hexagonal Ga1 La1 Zn1 [P63/mmc, #194] was studied in DFT-r2SCAN, where its states at the Fermi level equals 0.39 per eV per atom.

orthorhombic Ni1 Ru3 Zr4 [Pmmm, #47] was studied in DFT-r2SCAN, where its states at the Fermi level equals 0.36 per eV per atom.